1. gas-phase reaction SnCl4 + HF → SnFCl3 + HCl: r2SCAN-D4//PBE0-D3(BJ) (remark: not checked against measurements) reaction enthalpy change, ΔH_rxn (298 K) 25.0 kJ mol⁻¹
2. InP(110) clean surface, reaction Si (adatom) + In (top layer) → Si (top layer) + In (adatom) (an adatom's exchange into the top layer), periodic surface cell, 1.47 nm²: r2SCAN+rVV10 change in activation barrier due to zero-point energy -0.01 eV, ZPE correction to the reaction energy 0.01 eV
3. amorphous In-Ga-Zn oxide (In:Ga:Zn = 5:1:6), O atom (of a hydroxyl; neighbours Zn at 2.05 Å (which has 4 O), In at 2.37 Å (5 O), In at 2.41 Å (6 O); H at 0.970 Å; 0.97 Å from the defect) at interstitial H (charge -1; as a hydroxyl; nearest metals Zn at 2.4 Å, Zn at 2.5 Å, In at 2.6 Å, In at 2.6 Å and In at 3.1 Å): DFT (r2SCAN) (remark: not checked against measurements; a learned potential made the glass; it may ionize in a larger cell; metals trap two of the electrons, and in HSE06 such forms are almost never as stable as charge +1; includes a lasting rearrangement of the glass; without the cell's charged background, about 0.2 eV higher per unit of positive charge; with the core hole its sign may differ) initial-state chemical shift of the O 1s binding energy from its mean in the defect-free film 0.48 eV, ΔE_B(O 1s, initial state) with respect to the same site in the defect-free cell 0.63 eV
4. amorphous In-Ga-Zn-O (In:Ga:Zn = 1:1:2), In atom (neighbours O at 2.12, 2.13, 2.17, 2.27 and 2.34 Å; nearest metal Ga at 3.02 Å; 2.17 Å from the defect) with the most spin in its sphere at an O vacancy (charge +1; the missing O was bonded to 2 In and 2 Zn; nearest metals Zn at 1.8 Å, In at 2.2 Å, In at 2.5 Å, Zn at 2.6 Å and Ga at 3.3 Å): LAK on r2SCAN geometries (remark: a learned potential made the glass; this form is never the stable one in HSE06) s contribution to the local spin moment in the PAW sphere 0.041 electrons, spin-up minus spin-down p occupancy of the atom's PAW sphere 0.042 electrons, d-orbital spin population in the atom's PAW sphere 0.011 electrons